Compound & Symmetry & System & Functional & Remark & Result \\
\hline
RuO$_{4}$ on clean Ru(0001) & - & molecular adsorption, coverage 0.99 nm⁻² & RPA@PBEsol//r2SCAN+rVV10 & not checked against measurements; partly dissociated, with a bond stretched by over 18%; at best metastable, as a reacted form is lower in r2SCAN+rVV10 & E$_{ads}$ (negative for stable adsorption) -4.92 eV \\
gaseous AsH3⁺ & - & doublet, cation of: arsine & ωB97X-D3(BJ) & - & net atomic charge of arsenic in the Hirshfeld scheme 0.66 e; per-atom H Hirshfeld charge 0.11 e; As Hirshfeld spin population 0.88; Hirshfeld spin population per H atom 0.04 \\
H atom loss from gaseous GeH$_{2}$(NH$_{3}$) to form GeH(NH$_{3}$) & - & - & ωB97M-V//ωB97X-D3(BJ) & not checked against measurements & BDE(0 K) 3.01 eV \\
ZnInGaO4 & R3m & W on Ga's site & r²SCAN & - & Bader charge of the W atom in charge state +3 3.05 e; Bader charge of the W atom in charge state +2 2.73 e \\
Mo$_{3}$Al & Pm-3n, #223 & $\mathrm{V_{Mo}}$ center & RPBE + defect scattering theory & not checked against measurements & Δρ$_{0}$/c in the dilute limit 52.5 μΩ cm per at.% \\
regular In–O bond near the interface between amorphous In$_{3}$GaZn$_{2}$O$_{8}$ and amorphous Al$_{2}$O$_{3}$ on top of it & - & 1.7 Å into the amorphous In3GaZn2O8 from interface 1, total charge 0, reaction: among the atoms of In-O + HF, a step that breaks In-O, Zn-O, O-Al and O-H and forms Ga-F, In-O, In-O and O-H & HISS & one path at one site in one model; not checked against measurements & E$_{IS}$ relative to neutral site + HF(g) 0.44 eV; relative energy of the final state (zero: separated neutral site and HF gas molecule) -0.57 eV \\
molybdenum disilicide (MoSi$_{2}$) & I4/mmm, #139 & free-standing wire, 1.65 nm across and running along [100],, 51-atom Mo$_{17}$Si$_{34}$ repeat unit & PBEsol + non-self-consistent spin-orbit coupling on rescaled r2SCAN geometries & functionals differ widely on its moments; its moments gain little, and may vanish with more k-points & DOS at E$_{F}$ 0.442 states/(eV atom) \\
indium(III) phosphide (InP) & - & $\mathrm{P_{i}}$ center, charge +2, spin 1/2, about C3v symmetry, nucleus: P with 4 In at 2.56 to 2.57 Å, 3.19 Å from the atom with the most spin & PBEsol on HSE06 geometries & this charge is never the stable one & local spin population from Voronoi analysis 0.015 electrons \\
a-In–Ga–Zn–O with cation ratio In:Ga:Zn = 4:2:3 & - & O atom (bonded to 1 In, 1 Ga and 1 Zn at 1.84 to 2.09 Å), undefected host, quenched structure no. 2 & LAK on r2SCAN geometries & such values missed their lab check; a learned potential made the glass & ¹⁷O quadrupolar coupling constant C_Q 5.07 MHz \\
4H-silicon carbide & - & $\mathrm{Li_{i}}$ center, 4H host, orientation-averaged, 1×10²⁰ defects per cm³ in charge state +1, scattering by free electrons and holes omitted & PBEsol (partly with r2SCAN force constants) + T-matrix and Boltzmann transport & the same calculation in r2SCAN missed its lab check on dopants that give free carriers; the defect's scattering is probably a little low & thermal conductivity (lattice part, 200 K) 684 W/mK; thermal conductivity (lattice part, 400 K) 228 W/mK; thermal conductivity (lattice part, 600 K) 138 W/mK \\
gas-phase dissociation TaCl4(OSiMe3) → TaCl4 + OSiMe3 & - & - & B2GP-PLYP-D3(BJ)//ωB97X-D3(BJ) & not checked against measurements & BDE(0 K) 5.18 eV \\
Q³ α-cristobalite SiO$_{2}$(101) surface (4.9 SiOH nm⁻²) & - & band of the O-H stretch of weakly hydrogen-bonded OH bonded to Si (3 modes per cell) at the reacting site before the step O-H* + Hf(OMe)4 → O-Hf(OMe)3* + MeOH, 1.6 nm² supercell & r2SCAN+rVV10 & not checked against measurements & infrared band strength per cell for out-of-plane polarisation 53 km/mol \\
bimolecular gas-phase exchange CrO$_{2}$Cl$_{2}$ + AlH$_{3}$ → CrH(O)$_{2}$Cl + AlH$_{2}$Cl & - & - & ωB97M-V//ωB97X-D3(BJ) & not checked against measurements & activation enthalpy ΔH‡ at 298 K for the singlet pathway from isolated reactants -15.8 kJ/mol \\
YRh$_{3}$ & P6$_{3}$/mmc, #194 & cell and coordinates from the r²SCAN meta-GGA & r2SCAN + Boltzmann transport with a constant mean free path & this method missed its lab check; the bands' parts of the mean Hall coefficient nearly cancel, so unequal scattering could change even its sign & initial slope dρ_H/dB of the ordinary Hall resistivity for B ∥ a at 295 K (negative if electron-like) -1.45 ×10⁻¹⁰ m³/C; ordinary weak-field Hall coefficient at 295 K with the field along the c axis (negative for electron-like carriers) 2.57 ×10⁻¹⁰ m³/C; ordinary R$_{H}$ at 295 K (low-field limit, directional average, negative if electron-like) -0.114 ×10⁻¹⁰ m³/C \\
carbon-doped Hf$_{0.5}$Zr$_{0.5}$O$_{2}$ in the polar Pca2_1 phase, C on 6.25% of cation sites & - & zero stress, single Hf$_{15}$Zr$_{15}$C$_{2}$O$_{64}$ SQS, single domain, axis 1 ∥ long axis, axis 3 ∥ P (fluorite reference) & r²SCAN & not checked against measurements & piezo coefficient d33 -0.1 pm/V; piezo coefficient d31 -3.9 pm/V; piezo coefficient d32 -2.0 pm/V; piezo coefficient d15 -3.5 pm/V; piezo coefficient d24 6.3 pm/V; thin-film piezoelectric coefficient d33,f along c, substrate-clamped -1.89 pm/V \\
perovskite SrTiO3 & - & (001) film clamped to the lattice of SrRuO3, space group Cc, pseudocubic axes a ≤ b & GGA-PBEsol & the same calculation in PBEsol on the r2SCAN+rVV10 structure missed its lab check; its symmetry isn't settled & electronic dielectric constant along a 6.09; ε^∞_bb 6.08; ε^∞_cc 6.16 \\
dissociation of adsorbed CH$_{3}$CH$_{2}$I into adsorbed CH$_{2}$CH$_{2}$I and H on Ir(111) & - & - & harmonic transition-state theory on rev-vdW-DF2 & this method missed its lab check on barriers; further bonds break past the saddle & log10 k$_{fwd}$ (s⁻¹) at 200 °C 11.4; log10 k$_{fwd}$ (s⁻¹) at 300 °C 11.6; log10 k$_{fwd}$ (s⁻¹) at 400 °C 11.8; log10(k$_{rev}$/s⁻¹) at 300 °C, per site at unit coverages 10.5; reactive sticking coefficient at 300 °C (log10) 0.0 \\
clean (110) facet of W & - & inhibitor layer of benzaldehyde (bound by benzaldehyde → C7H5O* + ½ H2), 1.48 nm² surface unit cell & optB88-vdW//r2SCAN+rVV10 & r2SCAN+rVV10 missed its lab check on layers' densities and losses & θ$_{sat}$, until sites run out or further molecules gain over 2.0 eV less than the first 2.0 molecules per nm² \\
gaseous WF6(NMe3) & - & name: hexafluoro(trimethylamine)tungsten & ωB97M-V//ωB97X-D3(BJ) & - & negative of the cation's reorganisation energy from the neutral geometry (cation fragments into a loose complex) -3.10 eV; negative of the anion's reorganization energy from the neutral geometry (anion fragments into a loose complex) -0.81 eV \\
the gas-phase reaction Al(CH3CH(CH3)O)Cl2 → AlCl2 + CH3CH(CH3)O & - & - & ωB97M(2)//PBE0-D3(BJ) & not checked against measurements & reaction enthalpy Δ$_{r}$H at T = 298 K 477.8 kJ/mol \\
silicon (Si) & - & $\mathrm{Bi_{Si}}$ center, 1E20 defects/cc, defect charge +1, free-carrier scattering off & HSE06 (partly with r2SCAN force constants) + T-matrix and Boltzmann transport & the same calculation in r2SCAN missed its lab check on dopants that give free carriers; from a small supercell, whose images affect the defect strongly & reduction in lattice thermal conductivity at 300 K 65 %; 300 K thermal resistivity rise due to defects 11 m K/kW \\
free-standing ZrO$_{2}$ slab (parent phase: polar orthorhombic Pca21, orientation: (011), cation layers: 7) & - & polar axis [001], no adsorbates & HSE06 on r2SCAN+rVV10 geometries & not checked against measurements & bulk energy difference ΔE, parent phase minus monoclinic (P21/c) phase 62.7 meV per cation \\
gas-phase ion-pair formation e⁻ + Et2S2 → CH3CH2SSCH2⁺ (rearranged) + CH3⁻ + e⁻ & - & parent molecule: diethyl disulfide & ωB97M-V//ωB97X-D3(BJ) & not checked against measurements & 0 K thermochemical limit for the reaction 10.17 eV \\
freestanding (001)-oriented rutile SnO$_{2}$ (P42/mnm) film 7 cation layers thick & - & before adsorption & one-shot HSE06 on r2SCAN+rVV10 orbitals and geometries & not checked against measurements; a one-shot gap may be too wide; the k-mesh can miss a band edge & bulk-referenced electron affinity (average of the two surfaces) 4.66 eV \\